Calculated properties

crystal & system & functional & remark & core-level Cu 2p3/2 binding energy (from the Fermi level, calibrated to one measured line) [eV] & core-level Cu 2p3/2 binding-energy shift (relative to the substrate's own line) [eV] \\
\hline
pristine copper (111) substrate & surface Cu atom (bonded to 9 Cu, and to Mo of the adsorbate; 0.2 Å below the adsorbate-free surface's top heavy atom) beside the adsorbed product of the step MoCl5 → MoCl4* + Cl*, coverage 1.14 per nm² & RPBE ΔSCF on r2SCAN+rVV10 geometries & its lab check passed, but had no case like this; the product may have lower forms & 932.95 & 0.14 \\